[DFT-PBEsol] ZrTi₄N₅ (C2/m, No. 12), substitutional tin on the titanium site (site 2 of 2), 1/12 substitution: substitution energy = 6.40 eV
[DFT-PBEsol] HfZrC₂ (P4/mmm, No. 123), substitutional titanium on the zirconium site, 1/8 substitution: substitution energy = 0.43 eV